When LuTaO₄ (space group P2₁) is calculated with DFT (r2SCAN), the enthalpy of formation is -3.46 eV per atom.
When cubic Sr₂CrSbO₆ is calculated with DFT-PBE, the bulk modulus K is 151 GPa.